At the SOGGA level, AgCuIn4 (Cccm) shows a density of states within about 0.4 eV of the Fermi energy of 0.359 states/eV per atom.